Computed values

rev-vdW-DF2 run on Zr-substituted IrSi(011) (Si-terminated, one Si → Zr, site depth 2.7 Å), axes b < a < c (remark: a whole plane shifted sideways, so it may depend on the slab's size) finished: height h of Zr above the top atoms of the bare surface = -2.30 Å, Zr off-centering distance = 0.38 Å, Zr–Ir nearest-neighbour distance = 2.53 Å, Zr–Si nearest-neighbour distance = 2.99 Å, Bader effective charge of Zr = 1.68 e, maximum atomic displacement d_max in the host = 0.61 Å
rev-vdW-DF2 run on substitutional Zr at the Nb site 4.1 Å below the Si-terminated NbSi₂(101̄2) surface finished: height h of Zr above the top atoms of the bare surface = -4.12 Å, Zr off-centering distance = 0.03 Å, Zr–Si nearest-neighbour distance = 2.66 Å, Zr–Nb nearest-neighbour distance = 3.20 Å, Bader effective charge of Zr = 1.19 e, maximum atomic displacement d_max in the host = 0.07 Å